Computed values

PtCu2Au (P4/mmm); DFT-r2SCAN; total DOS at the Fermi energy calculated with SOC: 0.28 per eV per atom
SrCd3Br8 (R-3m); r2SCAN+rVV10 shifted to the HSE06 gap; long-wavelength refractive index: 1.93; high-frequency dielectric constant ε∞: 3.71; real part of the complex refractive index at 589 nm: 1.98; Δn (long-wavelength limit): 0.028; 589 nm birefringence: 0.029; νd: 26